Calculated properties

| crystal | symmetry | system | method | remark | result |
|---|---|---|---|---|---|
| WLu2O6 | I-42m | - | r2SCAN | - | lowest Γ-point phonon frequency excluding acoustic modes (imaginary reported as negative) 67.75 cm⁻¹ |
| ordered InAs0.5P0.5 | Cm | - | HSE06 | - | computed bandgap energy 0.9 eV |
| LaCaPS | R3m | - | HISS | - | ω_max(Γ) of the simulation cell 285.1 cm⁻¹ |
| Hg3K6O | C2/m | - | MACE-MPA-0 (machine-learned potential) | - | E_form -0.5 eV atom⁻¹ |
| CuIr | Pm-3m | - | MACE-MPA-0 (machine-learned potential) | - | average volume per atom 13 Å3/atom |
| CaAlIn5 | P4/mmm | - | vdW-DF | - | electronic density of states near the Fermi level (within about 0.2 eV) 0.369 states/eV per atom |
| Sn3AsO4F3 | R3 | - | r2SCAN | without LO-TO splitting | highest phonon wavenumber at q = 0 (without LO–TO splitting) 848 cm⁻¹ |
| LaTiP2 | R-3m | on the lattice of LaScP2 | r2SCAN | - | electronic density of states near the Fermi level (within about 0.2 eV) 0.672 states/eV per atom; mean magnitude of the group velocity on the Fermi surface 3.403 10⁵ m/s |